First-principles data

Calculations on cubic Ta2CrRu (space group Fm-3m) with r2SCAN yield a lattice parameter a of 6.237 Å.

With r2SCAN, we obtain for monoclinic Sr2Ga2Al (space group C2/m) a lattice parameter a of 11.56 Å, a b lattice parameter of 4.619 Å and a c of 11.48 Å.

Calculations on substitutional As on the Sb site (AsSb) in cubic KSbO3 (space group Fd-3m) (1 in 8) with r2SCAN yield a lattice parameter a of 10.42 Å, an avg. dopant–NN distance (6 neighbors) of 1.875 Å and a ΔV/V (per-atom volumes) of -2.183 %.

Calculations on triclinic H4MnPO5F (space group P-1) with r²SCAN+rVV10 yield a lattice parameter a of 5.435 Å, a b lattice parameter of 5.648 Å and a c of 7.872 Å.